SiGe7 [P-4m2], +3% uniaxial strain along [001] by Tersoff (force field) => strain energy 7.046 meV atom⁻¹, uniaxial stress (tension positive) 3.397 GPa
CrTiP [P6̄2m], under biaxial strain of +2.4% in the (0001) plane by PET-OMat-S (machine-learned potential) => strain energy 20.04 meV atom⁻¹, average in-plane stress (tensile positive) 9.821 GPa
TiSnBa₂O₆ [Fm3̄m], uniaxially strained by -1.5% along [110] by GGA-PBEsol => strain energy 2.638 meV atom⁻¹, uniaxial stress (tension positive) -4.066 GPa
NbTiN₂ [P4/mmm], +1.6% biaxial (001) strain at constant perpendicular cell length by r²SCAN (remark: doubtful) => strain energy 11.21 meV atom⁻¹
SbAlCl6 [C2/m], +0.5% biaxial strain in the (010) plane by r2SCAN+D3(BJ) => strain energy -0.049 meV atom⁻¹, average in-plane stress (tensile positive) 0.051 GPa
B19 RhMo, uniaxially strained by -1.2% along [100] by PET-MAD-S 1.6 (machine-learned potential) => strain energy 2.507 meV atom⁻¹, uniaxial stress (tension positive) -4.626 GPa
Cu₂Ca₃O₅ [Immm], under biaxial strain of +1% in the (010) plane by PET-MAD-S 1.6 (machine-learned potential) => strain energy 1.727 meV atom⁻¹, average in-plane stress (tensile positive) 2.212 GPa
Fe₂Sb₃ [R3̄c], under biaxial strain of -0.75% in the (0001) plane by GGA-PBEsol => strain energy 1.095 meV atom⁻¹, average in-plane stress (tensile positive) -1.216 GPa